DFT results

crystal & case & theory & mean r(Ni–S) [Å] & mean r(Ni–N) [Å] & smallest intermolecular S–H separation [Å] & smallest intermolecular C–H separation [Å] & min. intermol. H-H dist. [Å] \\
\hline
solid Ni(C11H25NPS)2 (C11H25NPS has SMILES CC(C)N=P([S-])(C(C)(C)C)C(C)(C)C) & molecular crystal, space group P21/c, 4 formula units per primitive cell & rev-vdW-DF2 & 2.392 & 1.921 & 2.73 & 2.82 & 2.28 \\